{"formula": "RbYSeTe", "sg": "R3m, #160", "xc": "DFT (r2SCAN)", "hole mass (harmonic mean over directions) [m_e]": 0.429}
{"formula": "In4NSbAs2", "sg": "Pmm2, #25", "xc": "DFT (r2SCAN)", "density [g/cm³]": 5.954, "mean distance to the nearest neighbour [Å]": 2.437, "lattice constant a [Å]": 4.172, "lattice constant b [Å]": 8.524, "lattice constant c [Å]": 5.842, "mean distance from Sb to its 4 nearest neighbours [Å]": 2.806}